First-principles data

Task: estimate the hybrid DFT (HSE06) result for Ba4Ti3O10 [Fmm2, no. 42].
Answer: enthalpy of formation -3.2 eV per atom

Task: estimate the r2SCAN+rVV10 result for ordered Na1.5Li0.5Ga2Se3 [C2/m, no. 12].
Answer: enthalpy of formation -1.0 eV per atom

Q: What does DFT (r2SCAN) give for NiPdGe [Pnma]?
A: The enthalpy of formation is -0.4 eV per atom.

Task: estimate the r2SCAN+rVV10 result for Bi2GeO5 [Cmc21, no. 36].
Answer: enthalpy of formation -1.6 eV per atom